r²SCAN predicts that cubic copper scandium selenide (CuSc5Se8) (No. 216) has a n(Cu 3d) per atom summed over filled states of 9.8, a band center ε_3d − E_VBM of occupied Cu states of -1.07 eV, a n(Sc 3d) per atom summed over filled states of 1.6, a n(Se 4p) per atom summed over filled states of 4.8 and a band center ε_4p − E_VBM of occupied Se states of -2.57 eV. r²SCAN predicts that triclinic AgTe2F9 (No. 2) has a n(F 2p) per atom summed over filled states of 5.6 and a band center ε_2p − E_VBM of occupied F states of -3.98 eV. r²SCAN gives rhombohedral silver magnesium oxide (Ag4MgO6) (No. 166) a n(Ag 4d) per atom summed over filled states of 9.3, a band center ε_4d − E_VBM of occupied Ag states of -4.11 eV, a n(O 2p) per atom summed over filled states of 5.0 and a band center ε_2p − E_VBM of occupied O states of -3.45 eV. r²SCAN+rVV10 gives monoclinic C26H30N4O9 (No. 5) a n(N 2p) per atom summed over filled states of 2.6 and a band center ε_2p − E_VBM of occupied N states of -5.83 eV. r²SCAN+rVV10 gives hexagonal barium chromium sulfide (Ba3CrS5) (No. 193) a n(Ba 5p) per atom summed over filled states of 6.0, an occupied Ba 5p band centre relative to EF of -13.05 eV, a n(Cr 3d) per atom summed over filled states of 4.7, an occupied Cr 3d band centre relative to EF of -2.92 eV, a n(S 3p) per atom summed over filled states of 5.1 and an occupied S 3p band centre relative to EF of -2.79 eV. r²SCAN predicts that tetragonal Hf-Ru-In compound Hf4Ru5In (No. 123) has a n(In 5p) per atom summed over filled states of 2.1 and an occupied In 5p band centre relative to EF of -3.44 eV. r²SCAN predicts that orthorhombic ytterbium osmium boride (YbOsB4) (No. 55) has a n(Yb 5d) per atom summed over filled states of 2.0, an occupied Yb 5d band centre relative to EF of -5.23 eV, a n(Yb 4f) per atom summed over filled states of 13.5, an occupied Yb 4f band centre relative to EF of -0.69 eV, a n(Os 5d) per atom summed over filled states of 6.6 and an occupied Os 5d band centre relative to EF of -3.75 eV. r²SCAN gives antiperovskite manganese copper nitride a n(Mn 3d) per atom summed over filled states of 5.6, an occupied Mn 3d band centre relative to EF of -2.85 eV, a n(Cu 3d) per atom summed over filled states of 9.7, an occupied Cu 3d band centre relative to EF of -3.02 eV, a n(N 2p) per atom summed over filled states of 4.4 and an occupied N 2p band centre relative to EF of -6.21 eV. r²SCAN gives orthorhombic Ag5PTe2S4 (No. 38) a n(Ag 4d) per atom summed over filled states of 9.9, an occupied Ag 4d band centre relative to EF of -3.93 eV, a n(P 3p) per atom summed over filled states of 2.8, a n(Te 5s) per atom summed over filled states of 1.9, an occupied Te 5s band centre relative to EF of -11.30 eV and a n(Te 5p) per atom summed over filled states of 4.5. r²SCAN+rVV10 predicts that trigonal Hf(SeO4)2 (No. 164) has a n(Hf 5d) per atom summed over filled states of 1.7, a band center ε_5d − E_VBM of occupied Hf states of -3.88 eV, a n(Se 4p) per atom summed over filled states of 1.4, a band center ε_4p − E_VBM of occupied Se states of -5.45 eV, a n(O 2p) per atom summed over filled states of 4.9 and a band center ε_2p − E_VBM of occupied O states of -2.20 eV. r²SCAN predicts that monoclinic Zr5O2N5 (No. 12) has a n(Zr 4d) per atom summed over filled states of 2.0, an occupied Zr 4d band centre relative to EF of -4.71 eV, a n(O 2p) per atom summed over filled states of 4.9, an occupied O 2p band centre relative to EF of -5.96 eV, a n(N 2p) per atom summed over filled states of 4.1 and an occupied N 2p band centre relative to EF of -4.03 eV. r²SCAN gives tetragonal Sc-Hf-Zn-In compound ScHfZnIn (No. 99) a n(In 5s) per atom summed over filled states of 1.1, an occupied In 5s band centre relative to EF of -6.27 eV, a n(In 5p) per atom summed over filled states of 2.5 and an occupied In 5p band centre relative to EF of -2.98 eV.